Calculated properties

[DFT-PBE] Ta2O5(010) surface (#65), 6.6 Å thick layer: calculated band gap = 2.0 eV; vs experiment: bulk Ta2O5 (phase not stated): band gap 3.9 eV
[SevenNet-0+D3(BJ) (machine-learned potential)] La3GdPt4Bi4 (#215): volume = 27 Å³/atom
[DFT-PBE] MgCdZnO3 (#36): bulk modulus = 108 GPa
[PET-OMat-S (machine-learned potential)] Be2YNbSi2 (P-3m1): bulk modulus = 128 GPa
[DFT-r2SCAN] Sn2GeS2Se4, neutral S-site vacancy (next to 2 Ge and 1 Sn) in a sheet, supercell size: 27 atoms (remark: doubtful): electron affinity = 5.0 eV
[SevenNet-0+D3(BJ) (machine-learned potential)] CaSeO4 (#88), substitutional F on the O site, on 1 of 16 sublattice sites: substitution energy = -0.9 eV
[DFT-r2SCAN] Al4AsSb3 (#215) (remark: doubtful: it includes the strain energy of another functional's geometry): formation energy = -0.3 eV/atom
[DFT-PBEsol] Ag3AsO4 (P-43n): formation energy = -0.6 eV/atom; vs experiment: formation enthalpy -634 kJ/mol, or -0.821 eV/atom (cubic, 298 K)
[DFT-PBE] KCaCO3F(11-20) surface (#187), 7.7 Å thick layer: surface energy = 0.4 J/m2
[DFT (LDA)] Na2InAgH4O4 (#121) (remark: doubtful: it relaxed to a cell whose proportions differ from the given one's by over 8%): formation energy = -1.2 eV/atom
[DFT-PBE] Al3P2As (Imm2), (010) surface, 17.6 Å film: electron affinity = 4.5 eV
[DFT-r2SCAN] antifluorite Mg2Ge: lattice constant a = 6.355 Å, density = 3.138 g/cm³, mean distance to the nearest neighbour = 2.752 Å, shortest distance between two atoms = 2.752 Å; vs experiment: a = 6.38 Å (antifluorite, 298 K), density 3.09 g/cm³ (298 K)
[AM05] YNi2Si2 (#139), substitutional Al on the Ni site, on 1 of 10 sublattice sites (remark: doubtful: it includes the strain energy of another functional's geometry): substitution energy = 0.7 eV
[DFT-PBEsol] CaAuAs (#194): calculated gap between filled and empty levels = 0.000 eV
[rVV10] TiGa3 (#221), neutral Ti-site vacancy, 32-site supercell, μ_Ga at the Ga-rich limit (remark: doubtful: it includes the strain energy of another functional's geometry): formation energy = -0.6 eV
[PBE+D3(BJ)] Mo3TaS6Se2 (#156): lattice constant a = 3.220 Å, lattice constant c = 24.36 Å
[PBEsol+D3(BJ)] Sb2O3(001) surface (#56), 5.4 Å thick layer: electron affinity = 5.5 eV
[DFT-PBE] Pb2SnS2Te (P3m1) (remark: without LO-TO splitting): highest zone-center phonon frequency = 212 cm-1
[MACE-MPA-0 (machine-learned potential)] Al2O3(11-20) surface (#148), 4.8 Å thick layer: surface energy = 1.3 J/m2; vs experiment: Al2O3 (phase not stated): mean surface energy 0.905 J/m² (face)
[optB88-vdW] CuAu7 (#225): density of states within about 0.4 eV of the Fermi level = 0.308 states/eV per atom
[PBE+D3(BJ)] FeOCl-type TiNI, isolated sheet, 1-layer: calculated band gap = 0.0 eV
[DFT-PBE] NbPO5 (#129): static dielectric constant = 11
[DFT-PBE] Ni2GeNb (Pmmn), (100) surface, 4.0 Å film: density of states within about 0.2 eV of the Fermi level = 1.080 states/eV per atom
[DFT-PBEsol] L12 ScPd3(111) surface (#221), 6.8 Å thick layer: mean distance to the nearest neighbour = 2.749 Å, distance between the film's outermost nuclei = 4.501 Å, shortest distance between two atoms = 2.730 Å